Within r2SCAN meta-GGA, Hf substituting for Ta in TiTaMoRu (F-43m) (1 in 8) is found to have a unit-cell parameter a of 6.300 Å, an average distance from the impurity site to the 8 nearest atoms of 2.759 Å and a relative change in mean atomic volume of 0.525 %.